Q: What does rev-vdW-DF2 give for the surface reaction CH3CH2CHCH2_ads → CH3CHCHCH2_ads + H_ads on single-crystal Ru(0001) (remark: this method missed its lab check)?
A: The activation barrier from the adsorbed reactant is 0.36 eV and the energy of the transition state relative to the gas-phase reactant is -1.23 eV.